When interstitially incorporated Y in amorphous TaN (relaxed from the largest voids, mean over sites) is calculated with RPBE on r²SCAN geometries (remark: the same calculation in r2SCAN missed its lab check; a learned potential made the glass; an estimate, as the glass settled further at some sites; single hops understate the barrier to diffusion), the E_sol at the TS of the minimum-barrier hop (vs. bulk Y) is 1.87 eV.
When interstitially incorporated La in amorphous MoN (relaxed from the largest voids, mean over sites) is calculated with PBEsol on r²SCAN geometries (remark: the same calculation in r2SCAN missed its lab check; a learned potential made the glass; an estimate, as the glass settled further at some sites; some hops end in hardly any well; single hops understate the barrier to diffusion), the E_sol at the TS of the minimum-barrier hop (vs. bulk La) is 0.33 eV.
When an extra Ga atom in amorphous Ta4N5 (relaxed from the largest voids, mean over sites) is calculated with r2SCAN (remark: this method missed its lab check; a learned potential made the glass; an estimate, as the glass settled further at some sites; some hops end in hardly any well; other atoms move most in some hops; some hops don't start from their lowest state; single hops understate the barrier to diffusion), the E_sol at the TS of the minimum-barrier hop (vs. bulk Ga) is 2.49 eV.